First-principles data

compound  system  functional  remark  log₁₀ P (gas pressure P in bar) at 25 °C  log₁₀ P (gas pressure P in bar) at 100 °C  log₁₀ P (gas pressure P in bar) at 400 °C
additional Cl atom in a-Ta50N32O18  mean across supercells, equilibrium occupancy θ = 0.5 at the most stable site, ideal Cl2 gas  RPBE on rescaled r²SCAN geometries  not checked against measurements; a cell of the glass isn't fully settled; a most stable site has a host atom moved to another place, and a lower one may have been missed; a learned potential made the glass  -22.6  -16.2  -5.0